Computed values

Formula & System & Method & Remark & Nuclear quadrupole coupling constant C_Q of ¹⁷O [MHz] \\
\hline
InGaZnO$_4$ (amorphous, low density, 5.24 g/cm³) & O atom (bonded to 2 In and 1 Ga; 2.67 Å from the defect) at an O vacancy (charge +2; the missing O was bonded to 1 Ga and 3 Zn; nearest metals Zn at 1.8 Å, Ga at 2.0 Å, Zn at 2.8 Å, Zn at 2.8 Å and In at 3.5 Å) & HSE06 on r2SCAN geometries & such values missed their lab check; a learned potential made the glass; includes a lasting rearrangement of the glass & 5.75 \\